Computed values

Calculations on Hf3SSe5 (R3) ((0001)-plane biaxial strain: +0.5%) with optB88-vdW yield a conduction-band effective mass of 0.52 m₀.